Ni2In3 in P-3m1 was studied in r²SCAN, where its G equals 55 GPa and its Young's modulus of elasticity equals 142 GPa. Within PBE, wurtzite BrLi is found to have a G of 7 GPa and a Young's modulus of elasticity of 19 GPa. Experiment gives BrLi (NaCl structure, Fm-3m) a Young's modulus of 37.67 GPa (polycrystal, 298 K, Voigt-Reuss-Hill average of single-crystal constants, from single-crystal elastic constants). Experiment gives BrLi (rock salt, Fm-3m) a shear modulus of 14.7 GPa (300 K, Hill average of single-crystal elastic constants, ultrasonic pulse). Within r²SCAN, Be7FeMn4 in P-3m1 is found to have a G of 132.5 GPa and a Young's modulus of elasticity of 287 GPa. C2LaNaO6 in Pmc2_1 was studied in r²SCAN, where its G equals 34 GPa and its Young's modulus of elasticity equals 88 GPa. Cu2Ge2La in I4/mmm was studied in PBE, where its G equals 50.9 GPa and its Young's modulus of elasticity equals 129 GPa. ordered AuGa0.5Al0.5 in P2_1/m was studied in r²SCAN, where its G equals 31 GPa and its Young's modulus of elasticity equals 85 GPa. Within r²SCAN, CuMgPdPt in P4/nmm is found to have a G of 53 GPa and a Young's modulus of elasticity of 142 GPa. CeCo3Ni2 in P6/mmm was studied in r²SCAN, where its G equals 41 GPa and its Young's modulus of elasticity equals 113 GPa. CsRhSn4 in I4/mcm was studied in r²SCAN, where its G equals 18 GPa and its Young's modulus of elasticity equals 46 GPa. orthorhombic FeO3Y in Pnma was studied in r2SCAN+U, where its G equals 91 GPa and its Young's modulus of elasticity equals 236 GPa. CaHo2S4 in I-42d (no spin) was studied in PBE, where its G equals 37 GPa and its Young's modulus of elasticity equals 93 GPa. Cs2NaLaF6 in Fm-3m was studied in PBE, where its G equals 13.7 GPa and its Young's modulus of elasticity equals 35 GPa. Gd2ThO2S3 in I4mm was studied in r²SCAN, where its G equals 48.4 GPa and its Young's modulus of elasticity equals 124 GPa. CGa2Hf6N in Fm-3m was studied in r²SCAN, where its G equals 39 GPa and its Young's modulus of elasticity equals 108 GPa. Within r²SCAN, Rb2ZrF6 in P-3m1 is found to have a G of 15 GPa and a Young's modulus of elasticity of 38 GPa. Th2Se3S in P21/m was studied in r2SCAN+rVV10, where its G equals 39.1 GPa and its Young's modulus of elasticity equals 103 GPa. Within r2SCAN+rVV10, full-Heusler AuBiSr2 is found to have a G of 23 GPa and a Young's modulus of elasticity of 59 GPa. Within r²SCAN, V3AlC in Pm-3m is found to have a G of 106.9 GPa and a Young's modulus of elasticity of 267 GPa. Within r2SCAN+U, Cl6Cu4SeV in F-43m is found to have a G of 12 GPa and a Young's modulus of elasticity of 34 GPa. Within PBE, Pr2Cr2Si4C in Cmmm (no spin) is found to have a G of 82 GPa and a Young's modulus of elasticity of 202 GPa. GdPbPt2 in P6_3/mmc was studied in r²SCAN, where its G equals 34.8 GPa and its Young's modulus of elasticity equals 95 GPa. B2C2Mo3Ru2 in R3m was studied in r²SCAN, where its G equals 175 GPa and its Young's modulus of elasticity equals 442 GPa. NiBeP in Pnma was studied in r²SCAN, where its G equals 64 GPa and its Young's modulus of elasticity equals 169 GPa. Within r2SCAN+rVV10, CsEuI3 in Pnma is found to have a G of 7 GPa and a Young's modulus of elasticity of 17 GPa.